{"compound": "Si", "system": "Bi on a lattice site complexed with Pt on a lattice site, charge +1, atom: Si with 1 Pt at 2.34 Å and 3 Si at 2.35 to 2.38 Å, 2.3 Å from the defect", "method": "r²SCAN ΔSCF", "remark": "such values missed their lab check; the ground state's spin is unsure; one k-point can split like atoms by about 0.3 eV; the frozen core may make Si's shifts 10 to 20% too large", "initial-state term of ΔE_B(Si 2p) (defective minus perfect crystal) [eV]": 0.62}
{"compound": "Cl/Au(111) with 10.3 Cl atoms nm⁻² adsorbed on the originally clean surface", "system": "reaction 1/2 Cl2(g) → Cl(surface), A = 0.87 nm² per surface cell", "method": "RPBE//r²SCAN+rVV10", "remark": "r2SCAN+rVV10 missed its lab check; a rebuilt layer, which a real surface needn't reach", "mean differential reaction energy over the range from zero to this coverage [eV]": -0.41, "average reaction energy from 6.9 per nm² to this coverage [eV]": -0.16}
{"compound": "α-cristobalite SiO2(101) with 4.9 single silanols per nm²", "system": "reaction O-AlH2(NEtMe2)* + H2O → O-AlH(OH)(NEtMe2)* + H2 (co-reactant's ligand exchange; following O-H* + AlH3(NEtMe2) → O-AlH2(NEtMe2)* + H2; the grafted Al is bonded to one O of the surface), 1.63 nm² cell", "method": "transition-state theory on rev-vdW-DF2//r²SCAN+rVV10", "remark": "r2SCAN+rVV10 missed its lab check on barriers", "log10 of the first-order rate constant in s⁻¹ for barrier crossing from the adsorbed state at 300 °C": 7.9, "log10 of the first-order rate constant in s⁻¹ for barrier crossing from the adsorbed state at 400 °C": 8.5}
{"compound": "gaseous MgH(tBu)", "system": "name: (tert-butyl)hydridomagnesium", "method": "binary-encounter-Bethe (BEB) theory on G0W0 levels//ωB97X-D3(BJ)", "remark": "this method missed its lab check", "maximum total electron ionization cross section σ_max [Å²]": 16.0}
{"compound": "amorphous InGaZnO4", "system": "metal atom (of those within 4 Å) whose 1s level changes most at an O vacancy (charge +2)", "method": "HSE06 ΔSCF on r²SCAN geometries", "remark": "not checked against measurements; a learned potential made the glass; without the cell's charged background, about 0.2 eV higher per unit of positive charge; some sites include a lasting rearrangement of the glass", "mean shift in In 3d core-electron binding energy (ΔCEBE) across the 9 sites whose first coordination shell is 4 O, measured from the In average in the defect-free film [eV]": 0.59, "mean shift in In 3d core-electron binding energy (ΔCEBE) across the 15 sites whose first coordination shell is 5 O, measured from the In average in the defect-free film [eV]": 0.38, "mean Zn 2p core-level binding-energy shift over 36 Zn sites (relative to the Zn mean in the defect-free film) [eV]": 0.55, "Zn 2p BE shift vs. the defect-free film's Zn mean (lowest of 36 Zn sites) [eV]": -0.75, "Zn 2p BE shift vs. the defect-free film's Zn mean (highest of 36 sites occupied by Zn) [eV]": 1.28, "mean shift in Zn 2p core-electron binding energy (ΔCEBE) across the 13 sites whose first coordination shell is 3 O, measured from the Zn average in the defect-free film [eV]": 0.83}
{"compound": "clean Pd(111)", "system": "C atom (in CH3; bonded to 3 H, and to Pd of the surface; one of 2 alike) of reacted GaMe3 (split into CH3Ga (on Pd) and 2 × CH3 (on Pd)), surface coverage 0.95 nm⁻²", "method": "r²SCAN ΔSCF on r²SCAN+rVV10 geometries", "remark": "not checked against measurements; other products may be lower", "ΔBE(C 1s) vs. C bonded to 3 H and Ga in GaMe3(g) (adsorbate-free surface work function added) [eV]": -1.44, "initial-state part of the C 1s shift (relative to C bonded to 3 H and Ga in gaseous GaMe3, after adding the adsorbate-free surface's work function) [eV]": 1.71, "final-state (screening) part of the C 1s shift (relative to C bonded to 3 H and Ga in gaseous GaMe3, after adding the adsorbate-free surface's work function) [eV]": -3.15}
{"compound": "AlN(10-10), with one NH2 on each top Al and one H on each top N", "system": "C atom (in C3H9Si; bonded to 3 H and Si; one of 3 alike) of the adsorbed product of the step N-H* + SiMe3(NMe2) → N-SiMe3* + HNMe2, coverage 1.08 per nm²", "method": "r²SCAN ΔSCF on r²SCAN+rVV10 geometries", "remark": "not checked against measurements; the product may have lower forms", "initial-state contribution to the C 1s core-level shift relative to C bonded to 3 H and Si in gas-phase SiMe3(NMe2) [eV]": -0.25}
{"compound": "bare (0001) β-Si3N4", "system": "C atom (bonded to 3 H and Al, and to Si of the surface) of intact adsorbed AlMe2(OiPr), surface coverage 0.67 nm⁻²", "method": "PBEsol ΔSCF on r²SCAN+rVV10 geometries", "remark": "not checked against measurements; the surface is metastable, as it has a lower form; at best metastable, as a reacted form is lower", "C 1s core-level shift (CLS) referenced to C coordinated by 3 H and Al in the free Al(CH3)2(OiPr) molecule [eV]": 1.52}
{"compound": "ZnTe:Al (F-43m, [Al] = 1.1×10²¹ cm⁻³, 6.25% of the Zn sublattice)", "system": "ordered neutral dopants, r2SCAN+rVV10 lattice parameters of the pristine host, spin-orbit coupling neglected", "method": "HSE06 on r²SCAN geometries", "remark": "this method missed its lab check", "increase in the optical gap ΔE_g,opt (undoped host, rigid bands, equal electron density) [eV]": 0.815, "m*_opt (undoped host, rigid bands, same electron concentration) [m₀]": 0.276, "unscreened plasma energy E_p for an equal density of conduction electrons in the frozen band structure of the undoped crystal [eV]": 2.35}
{"compound": "α-Ti", "system": "vacancy-mediated Mn diffusion on the Ti sublattice, path: the lowest for long-range travel within one plane", "method": "DFT-PBEsol", "remark": "a rival form or path lies close; this method missed its lab check", "lowest eigenvalue of the saddle-point elastic dipole tensor relative to the orientation-averaged ground state (positive for lattice expansion) [eV]": -3.1, "intermediate principal component of the activation elastic dipole, saddle point minus orientation-averaged ground state (positive if it expands the crystal) [eV]": -2.5, "maximum eigenvalue of the elastic dipole difference P_saddle − ⟨P_gs⟩, with ⟨ ⟩ the average over orientations (positive = expansive) [eV]": 2.2}
{"compound": "clean (100) face of germanium with p(2×2)-ordered buckled dimers", "system": "band of the C-H stretch of CH2 bonded to C and N (the lower in wavenumber of 2 such; one mode per cell) at the reacting site after the step Hf(NEtMe)4 → Hf(NEtMe)3* + NEtMe*, A_cell = 1.3 nm²", "method": "rev-vdW-DF2", "remark": "the product may have lower forms", "average interatomic distance in the bonds that stretch [Å]": 1.114}
{"compound": "C substituting for O, with H added, near the a-HfO2/a-InGaZn4O7 interface", "system": "a-InGaZn4O7 side of interface 1, d = 3.7 Å", "method": "HISS", "remark": "one site in one model; one charge is only metastable; the passivant doesn't stay bonded at the defect; includes a wider rearrangement of the stack; an unsure charge correction; the same calculation in HSE06 missed its lab check", "Fermi level above the amorphous InGaZn4O7 VBM at which charge states +5 and +4 have equal formation energy [eV]": 5.82}
{"compound": "amorphous InGaZnO_x (In/Ga/Zn molar ratio 1/1/2)", "system": "Zn atom (neighbours O at 1.90, 1.94 and 2.05 Å; H at 1.68 Å; nearest metal Zn at 2.74 Å; 1.68 Å from the defect) at an O vacancy holding two H (charge +2; as one H on metal and a hydroxyl; the missing O was bonded to 1 In, 1 Ga and 2 Zn; nearest metals Zn at 2.0 Å, Zn at 2.0 Å, In at 2.2 Å, Ga at 2.4 Å and Zn at 3.4 Å)", "method": "LAK ΔSCF on r²SCAN geometries", "remark": "not checked against measurements; a learned potential made the glass; without the cell's charged background, about 0.2 eV higher per unit of positive charge", "Zn 2p BE shift vs. mean Zn BE of the defect-free film [eV]": 0.46}
{"compound": "NbAs", "space_group": "I4_1md, tetragonal", "system": "freestanding (001) thin film (t = 2.95 nm), 20 atomic layers thick, inequivalent surfaces, Nb-terminated top covered by an ordered hydrogen overlayer at 8.3 atoms nm⁻²", "method": "RPBE on rescaled r²SCAN geometries", "remark": "not checked against measurements", "adsorption energy per H atom relative to ½ H2 (negative = bound, no ZPE) [eV]": -0.58}
{"compound": "Al(CH3CH(CH2)CH3)(iPr-amd) adsorbed on Al/Cu-terminated η2-CuAl(001) (axes b < c < a)", "system": "iPr-amd: N,N'-diisopropylacetamidinate", "method": "rev-vdW-DF2", "net Bader charge of the adsorbate [e]": -1.08, "ΔWF on adsorption, 1.48 nm² per adsorbate [eV]": -0.63, "maximum harmonic vibrational wavenumber of the adsorbate [cm-1]": 3047}
{"compound": "clean Pt(111)", "system": "ordered monolayer of the thiol C12H23F3S (R-SH → RS* + ½ H2, R = 12,12,12-trifluorododecyl), Γ = 4.28 molecules nm⁻², 2/cell", "method": "rev-vdW-DF2", "remark": "not checked against measurements", "reaction energy per molecule relative to the uncoated surface and gas-phase molecules (negative = favorable) [eV]": -2.53, "grafting energy per unit area from the vapour onto the ungrafted surface (negative = favourable) [eV/nm²]": -10.8, "work function of the surface without the monolayer [eV]": 5.99}
{"compound": "Rh_Ru defect 4.2 Å beneath the Al/Ru-terminated (110) surface of RuAl", "method": "r²SCAN+rVV10 on rescaled rev-vdW-DF2 geometries", "remark": "the same calculation in rev-vdW-DF2 missed its lab check on pure metals; the slab may have a lower magnetic state", "Rh-for-Ru substitution energy vs. solid rhodium and ruthenium [eV]": -1.06}
{"compound": "single Zr atom adsorbed at a close-packed step of Rh(100)", "method": "transition-state theory on RPBE with PBEsol's prefactor", "remark": "the same calculation in r2SCAN+rVV10 missed its lab check on barriers", "k_hop,down per path (T = 25 °C) [s⁻¹]": 1.1e-11, "k_hop,down per path (T = 100 °C) [s⁻¹]": 5.2e-07, "k_hop,down per path (T = 250 °C) [s⁻¹]": 0.11, "k_hop,down per path (T = 400 °C) [s⁻¹]": 99}
{"compound": "hydroxylated anatase TiO2(001) at 4.7 terminal OH per 100 Å² after adsorbing 4.7 HF per 100 Å²", "system": "removal of one surface atom as H2O(g), A = 1.28 nm² per surface cell", "method": "RPBE//r²SCAN+rVV10", "remark": "not checked against measurements; a rebuilt layer, which a real surface needn't reach; an upper bound", "energy required for removal at the least strongly held site found, any ligands being taken from the surface [eV]": 0.54}
{"compound": "an In vacancy near the interface of HfO2 on In-terminated InAs(001)", "system": "1.0 Å into the InAs from interface 2, the lower cation-terminated (001) face of InAs against HfO2, at a site bonded to 2 As + 2 O, Fermi level at the VBM of InAs, against tetragonal In", "method": "hybrid DFT (HSE06)", "remark": "one site in one model; the defect moves or rebonds away from this site; a hybrid's energy for a metal is a doubtful reference; not checked against measurements", "formation energy of the +3 charge state [eV]": 0.47, "formation energy of the +2 charge state [eV]": 1.02, "formation energy of the +1 charge state [eV]": 1.03, "formation energy of the 0 charge state [eV]": 2.01, "formation energy of the -1 charge state [eV]": 2.70}
{"compound": "reactant complex of the gas-phase abstraction Co(acac)2 + O → Co(CH3C(O)CHC(CH2)O)(acac) + OH", "system": "sextet; acac: acetylacetonate", "method": "ωB97X-D3(BJ)", "entropy relative to the separated reactants at 298 K and 1 bar [J/(mol K)]": -118.9, "cobalt–oxygen interatomic distance for the additional bond joining the reactants [Å]": 1.74, "Co-O Mayer bond order (extra bond between the reactants)": 1.29, "overall charge on the first reactant's atoms by Hirshfeld (stockholder) partitioning [e]": 0.21, "net spin population on the first reactant fragment": 3.68}
{"compound": "HfSiO4", "space_group": "I4_1/amd, tetragonal", "system": "Si-on-Hf antisite defect complexed with an Y atom occupying a Hf lattice site, charge 0, spin 1/2, about Cs symmetry, nucleus: Si with 5 O at 1.72 to 1.83 Å and 1 Si at 2.51 Å, part of the defect, 2.72 Å from the atom with the most spin", "method": "PBEsol on HSE06 geometries", "remark": "a lower, rearranged state exists", "atomic spin population (Voronoi partitioning) [electrons]": -0.002}
{"compound": "hexagonal La2O3", "system": "C atom occupying an O lattice site, total spin moment of 2 μB in the +2 charge state and 1 μB in the +1 charge state", "method": "hybrid DFT (HSE06)", "remark": "one charge is never the lowest (negative U)", "double donor level (2+/+) above E_v [eV]": 3.00, "double donor level (2+/+) below E_c [eV]": 2.24}
{"compound": "zincblende ZnS", "system": "Li atom occupying a Zn lattice site complexed with a Zn vacancy defect, at the energy minimum of the migration path", "method": "hybrid DFT (HSE06)", "remark": "the pair may not be bound; not checked against measurements", "relaxation volume ΔV_rel of the -3 charge state, Fermi energy at the valence band edge [Å3]": -4.9, "relaxation volume ΔV_rel of the -3 charge state, Fermi energy at the conduction band edge [Å3]": -35.2}